Computed values

| Crystal | Symmetry | Functional | Result |
|---|---|---|---|
| NaLaRuH6 | F-43m | HSE06 | calculated direct gap Eg,dir 3.912 eV |
| Sr2Mn4PbSi3 | Amm2 | HSEsol | density of states within about 0.2 eV of the Fermi energy 0.323 states/eV per atom; spin polarization near EF 9.94 %; highest spin magnetic moment among all atomic sites 3.785 μB |